Simulation summary

r2SCAN gives SbSF (Pnma) an average volume per atom of 22.8 Å³ per atom. r2SCAN predicts that ScNi2Si2 (I4/mmm) has an average volume per atom of 13.7 Å³ per atom. r2SCAN predicts that Li2CuNbSe4 (P-42m) has an average volume per atom of 27.6 Å³ per atom. r2SCAN gives CaPt3Si2 (C2/m) an average volume per atom of 17.4 Å³ per atom.